Calculated properties

compound & space group & method & net magnetization [Bohr magnetons per atom] \\
\hline
Ni4Pd5Cu & P4/mmm & r²SCAN & 0.51 \\
Y2FePt3Ge4 & P-4m2 & r²SCAN & 0.00 \\